{"formula": "InSb3Te6", "sg": "Pm", "xc": "PET-MAD-S 1.6 (machine-learned potential)", "remark": "doubtful: it includes the strain energy of another functional's geometry", "excess enthalpy over a mechanical mixture of R3̄m In₂Te₃ and R3̄m Sb₂Te₃ [meV/atom]": -5.482}